Ba2FeUO6 (space group Fm-3m) / r²SCAN+U / distance to the next valence band of its spin: 0.58 eV / distance to the valence top of the other spin: 1.13 eV
CaY₂IrO₆ (space group P2₁/c) / DFT (r2SCAN) / distance to the next valence band of its spin: 0.04 eV
NH₄VBr₃ (space group P6₃) / r²SCAN+U+rVV10 / distance to the next valence band of its spin: 0.00 eV
Tl₃LaPu₂Te₆ (space group C2/m) / r²SCAN+rVV10 / distance to the next valence band of its spin: 0.03 eV
HgCdNiF₆ (space group P3̄1c) / r²SCAN+U / distance to the next valence band of its spin: 0.00 eV
Ba₅Fe₄S₁₁ (space group Pmn2₁) / r²SCAN+rVV10 / distance to the next valence band of its spin: 0.00 eV
La2CuPtO6 (space group C2/m) / DFT (r2SCAN) / distance to the next valence band of its spin: 0.00 eV
BaNi₃(P₂O₇)₂ (space group P2₁/c) / r²SCAN+U / distance to the next valence band of its spin: 0.08 eV
MnIn₂SnCl₆ (space group R3̄) / r²SCAN+U+rVV10 / distance to the next valence band of its spin: 0.20 eV
CsCoF₆ (space group C2/m) / r²SCAN+U / distance to the next valence band of its spin: 0.09 eV
ZnCo(HPO₃)₂·5H₂O (space group P1̄) / r²SCAN+U / distance to the next valence band of its spin: 0.00 eV / distance to the valence top of the other spin: 0.46 eV
Cs₂KVF₆ (space group R3̄m) / r²SCAN+U / distance to the next valence band of its spin: 0.00 eV
MnZrCl₆ (space group R3̄) / r²SCAN+U+rVV10 / distance to the next valence band of its spin: 0.02 eV
YMn₂S₄ (space group P1̄) / DFT (r2SCAN) / distance to the next valence band of its spin: 0.00 eV
AgInF5 (space group Immm) / DFT (r2SCAN) / distance to the next valence band of its spin: 0.01 eV
TlCu₂MoCl₈ (space group P1̄) / r²SCAN+U+rVV10 / distance to the next valence band of its spin: 0.19 eV
Cs₂GaVF₆ (space group R3̄m) / r²SCAN+U / distance to the next valence band of its spin: 0.00 eV / distance to the valence top of the other spin: 1.19 eV
Na₃Ca₂MoO₆ (space group C2/m) / r²SCAN+U / distance to the next valence band of its spin: 1.58 eV
Na₄NpS₅ (space group I4/m) / DFT (r2SCAN) / distance to the next valence band of its spin: 0.08 eV
NaNpF6 (space group Fm-3m) / DFT (r2SCAN) / distance to the next valence band of its spin: 0.50 eV / distance to the valence top of the other spin: 2.82 eV
Rb₂WBr₄Cl₂ (space group C2/m) / r²SCAN+U+rVV10 / distance to the next valence band of its spin: 0.14 eV
Rb₂NiVS₄ (space group Fddd) / r²SCAN+rVV10 / distance to the next valence band of its spin: 0.16 eV
RbCr₂F₇ (space group P2/m) / r²SCAN+U / distance to the next valence band of its spin: 0.00 eV
RaW(PO4)2 (space group C2/m) / r²SCAN+U / distance to the next valence band of its spin: 0.39 eV